First-principles data

compound & space group & system & theory & remark & result \\
\hline
trigonal KNaCu2Se2 & P-3m1, no. 164 & -3% biaxial strain in the (0001) plane & PET-OMAD-S+D3(BJ) (machine-learned potential) & - & lowest optical phonon frequency at Γ (imaginary shown as negative) 59.89 1/cm \\
monoclinic ordered MoSe0.5Te1.5 & Pm, no. 6 & - & HSE06+D3(BJ) & - & lowest optical phonon frequency at Γ (imaginary shown as negative) 108.5 1/cm \\
tetragonal Pt5SnP & P4/mmm, no. 123 & - & HSE06 & - & lowest optical phonon frequency at Γ (imaginary shown as negative) 50.79 1/cm \\
tetragonal In2Ga2AlAs5 & I-4m2, no. 119 & on the lattice of In2Ga2AlSb5 & r²SCAN & - & lowest optical phonon frequency at Γ (imaginary shown as negative) 44.89 1/cm \\
tetragonal B2PAs & P-4m2, no. 115 & - & r²SCAN & - & lowest optical phonon frequency at Γ (imaginary shown as negative) 261.2 1/cm; isotropic average of the lattice thermal conductivity tensor at 300 K 419.8 W/m-K; phonon thermal conductivity κ_ph in the plane normal to c at 300 K 451.0 W/m-K; lattice contribution to the c-axis thermal conductivity at 300 K 357.3 W/m-K; isotropic average of the lattice thermal conductivity tensor at 300 K in the absence of isotopic disorder 448.5 W/m-K \\
hexagonal TaRhPt & P6_3/mmc, no. 194 & on the lattice of TaRhCo & r²SCAN & - & lowest optical phonon frequency at Γ (imaginary shown as negative) 82.30 1/cm \\
triclinic Cu2HgBrCl2I & P1, no. 1 & +0.8% biaxial strain in the (001) plane & PBEsol & - & lowest optical phonon frequency at Γ (imaginary shown as negative) 29.10 1/cm \\
tetragonal ScPt2Sn & I4/mmm, no. 139 & - & rev-vdW-DF2 & - & lowest optical phonon frequency at Γ (imaginary shown as negative) 35.81 1/cm \\
AuSb2 & Pnnm & on the lattice of PdSb2 & r²SCAN & - & lowest optical phonon frequency at Γ (imaginary shown as negative) 41.05 1/cm \\
tetragonal InGe2Sb & I-42d, no. 122 & - & r²SCAN & - & lowest optical phonon frequency at Γ (imaginary shown as negative) 50.37 1/cm \\
ZrTe2 & P63mc & - & rVV10 & - & lowest optical phonon frequency at Γ (imaginary shown as negative) 18.55 1/cm \\
orthorhombic InGaPAs & Pmc2_1, no. 26 & - & r²SCAN & - & lowest optical phonon frequency at Γ (imaginary shown as negative) 54.51 1/cm; isotropic average of the lattice thermal conductivity tensor at 300 K 25.67 W/m-K; isotropic average of the lattice thermal conductivity tensor at 300 K in the absence of isotopic disorder 25.89 W/m-K \\
monoclinic CsKIn2O2 & Cm, no. 8 & - & MACE-MPA-0 (machine-learned potential) & - & lowest optical phonon frequency at Γ (imaginary shown as negative) 42.69 1/cm \\
tetragonal ordered Sn0.8Ge0.2Te & I4, no. 79 & - & PBEsol & - & lowest optical phonon frequency at Γ (imaginary shown as negative) 28.57 1/cm; isotropic average of the lattice thermal conductivity tensor at 300 K 1.886 W/m-K; phonon thermal conductivity κ_ph in the plane normal to c at 300 K 1.862 W/m-K; lattice contribution to the c-axis thermal conductivity at 300 K 1.933 W/m-K; isotropic average of the lattice thermal conductivity tensor at 300 K in the absence of isotopic disorder 1.899 W/m-K \\
tetragonal CsCl2 & I4/mmm, no. 139 & - & r²SCAN+D4 & - & lowest optical phonon frequency at Γ (imaginary shown as negative) 22.00 1/cm; mean high-frequency relative permittivity 3.042; zero-frequency electronic refractive index (directional average) 1.744; n_e − n_o 0.659 \\
rhombohedral Ga3AlP3Sb & R3m, no. 160 & - & PBEsol & - & lowest optical phonon frequency at Γ (imaginary shown as negative) 46.10 1/cm; isotropic average of the lattice thermal conductivity tensor at 300 K 19.59 W/m-K; phonon thermal conductivity κ_ph in the plane normal to c at 300 K 22.84 W/m-K; lattice contribution to the c-axis thermal conductivity at 300 K 13.11 W/m-K; isotropic average of the lattice thermal conductivity tensor at 300 K in the absence of isotopic disorder 20.16 W/m-K \\
BiSbAlS4Cl & Cm & on the lattice of BiSbAlS4Br & r²SCAN+D3(BJ) & - & lowest optical phonon frequency at Γ (imaginary shown as negative) 47.29 1/cm \\
hexagonal Ru2Rh & P-6m2, no. 187 & - & HSE06 & - & lowest optical phonon frequency at Γ (imaginary shown as negative) 85.47 1/cm \\
tetragonal BaMgSbF & P4/nmm, no. 129 & - & r²SCAN & - & lowest optical phonon frequency at Γ (imaginary shown as negative) 63.39 1/cm; isotropic average of the lattice thermal conductivity tensor at 300 K 3.867 W/m-K; phonon thermal conductivity κ_ph in the plane normal to c at 300 K 4.489 W/m-K; isotropic average of the lattice thermal conductivity tensor at 300 K in the absence of isotopic disorder 3.951 W/m-K \\
orthorhombic ordered NbAs0.125P0.875 & Cmm2, no. 35 & at 12 GPa & PBEsol & - & lowest optical phonon frequency at Γ (imaginary shown as negative) 94.60 1/cm \\
monoclinic ordered Ge0.25Si0.75 & P2/m, no. 10 & -1.5% biaxial strain in the (010) plane, other dimensions held & Tersoff (force field) & - & lowest optical phonon frequency at Γ (imaginary shown as negative) 132.3 1/cm \\
cubic Ba3MgO & Pm-3m, no. 221 & -2% biaxial strain in the (001) plane & PBEsol & - & lowest optical phonon frequency at Γ (imaginary shown as negative) -64.07 1/cm \\
rhombohedral Pb3SnS4 & R-3m, no. 166 & - & PBEsol & - & lowest optical phonon frequency at Γ (imaginary shown as negative) 39.87 1/cm \\
trigonal CsLiGeF6 & P312, no. 149 & -3% biaxial strain in the (0001) plane & HSE06 & - & lowest optical phonon frequency at Γ (imaginary shown as negative) 49.58 1/cm \\
rhombohedral In3GaAlN5 & R3m, no. 160 & - & r²SCAN & - & lowest optical phonon frequency at Γ (imaginary shown as negative) 57.09 1/cm; isotropic average of the lattice thermal conductivity tensor at 300 K 48.82 W/m-K; phonon thermal conductivity κ_ph in the plane normal to c at 300 K 59.17 W/m-K; isotropic average of the lattice thermal conductivity tensor at 300 K in the absence of isotopic disorder 49.93 W/m-K \\
tetragonal Ta2IrPtCu2Al2 & P-4m2, no. 115 & - & PBEsol & - & lowest optical phonon frequency at Γ (imaginary shown as negative) -28.53 1/cm \\
monoclinic Li2ThBr2I4 & C2/m, no. 12 & - & r²SCAN & - & lowest optical phonon frequency at Γ (imaginary shown as negative) 16.28 1/cm; mean high-frequency relative permittivity 3.232; zero-frequency electronic refractive index (directional average) 1.798 \\
hexagonal Mn3N & P6_322, no. 182 & - & r²SCAN & not the ground state & lowest optical phonon frequency at Γ (imaginary shown as negative) 148.2 1/cm \\
monoclinic Ga6P3SbAs2 & Cm, no. 8 & - & GFN1-xTB (tight binding) & - & lowest optical phonon frequency at Γ (imaginary shown as negative) 35.16 1/cm \\
tetragonal Ti3Pd5 & P4/mmm, no. 123 & -0.8% biaxial strain in the (110) plane & PET-MAD-S 1.6 (machine-learned potential) & - & lowest optical phonon frequency at Γ (imaginary shown as negative) 61.02 1/cm \\
MnP-type PdSi & Pnma & -3% biaxial strain in the (001) plane & PET-OMAD-S (machine-learned potential) & - & lowest optical phonon frequency at Γ (imaginary shown as negative) 101.3 1/cm \\
trigonal Ga4P2AsSb & P3m1, no. 156 & - & r²SCAN & - & lowest optical phonon frequency at Γ (imaginary shown as negative) 44.43 1/cm; isotropic average of the lattice thermal conductivity tensor at 300 K 25.55 W/m-K; phonon thermal conductivity κ_ph in the plane normal to c at 300 K 29.05 W/m-K; isotropic average of the lattice thermal conductivity tensor at 300 K in the absence of isotopic disorder 26.28 W/m-K \\